Formula, Space group, System, Functional, Remark, Mean in-plane stress σ∥ (positive = tensile) [GPa]
Cu6SeS5, Cm, -2.4% biaxial strain in the (010) plane, GGA-PBEsol, doubtful, -3.474
ordered Sn0.2Si0.3Ge0.5, I-4m2, -2.4% equibiaxial strain in (001), vdW-DF, -, -2.682
NbPt3S6Se2, P2/m, -1% equibiaxial strain in (100), optB88-vdW, -, -1.409
Ba2ZrPbO6, P4/mmm, +3% equibiaxial strain in (001), GGA-PBE, -, 6.993
ordered Sn0.5Ge0.5O2, P2_1/c, "biaxially strained by +1.5% in the (100) plane, cell otherwise fixed", GGA-PBE, -, 5.364
SnGe4Si, Imm2, -2% biaxial strain in the (001) plane, GGA-PBE, -, -2.230
Sn3SiGe4, P3m1, -1.5% biaxial strain in the (11-20) plane, r²SCAN, -, -1.545
ordered Cd0.1Zn0.9, Amm2, -0.75% equibiaxial strain in (001), r²SCAN, -, -0.630
GeSi2N4, Pm, -3.6% equibiaxial strain in (100), LDA, -, -16.70
Cu6In3Al2GaO12, P-31m, +1% equibiaxial strain in (0001), GGA-PBE, doubtful, 1.984
orthorhombic perovskite BaPbO3, -, "biaxially strained by +2.4% in the (001) plane, cell otherwise fixed", GGA-PBE, -, 4.600
LaLuAl2O6, Pmma, -3.6% equibiaxial strain in (010), GGA-PBE, -, -17.46
MoSeTe, P-6m2, +2% equibiaxial strain in (0001), rev-vdW-DF2, -, 3.280
GaAl3As4, Amm2, "+2.4% biaxial strain in the (100) plane, other dimensions held", GGA-PBEsol, -, 3.768
phenacite-type Ge3N4, -, -1.2% equibiaxial strain in (0001), GGA-PBEsol, -, -4.994
ordered SrHf0.5Ti0.5O3, P4/mmm, +2% equibiaxial strain in (001), GGA-PBEsol, -, 7.311
TiSiO4, C2, +0.5% equibiaxial strain in (001), MACE-MPA-0 (machine-learned potential), -, 0.268
ordered Mo0.5W0.5O3, P4mm, "biaxially strained by +2.25% in the (001) plane, cell otherwise fixed", r²SCAN, -, 10.75
BaZnOSe, Pm, -3% equibiaxial strain in (001), GGA-PBE, -, -1.992
ordered In0.5Ga1.5O3, Cm, "biaxially strained by +4.5% in the (010) plane, cell otherwise fixed", GGA-PBE, -, 11.72
ordered Ge1.5Si1.5N4, Cc, +2% equibiaxial strain in (100), GGA-PBE, -, 7.179
Ag2CuSn, P2_1/m, -2.4% equibiaxial strain in (001), GGA-PBE, -, -1.359
LaSb2, Cmce, +1.2% biaxial strain in the (001) plane, GGA-PBEsol, -, 1.180
LiAuS, Fddd, "biaxially strained by +3% in the (100) plane, cell otherwise fixed", GGA-PBE, -, 2.300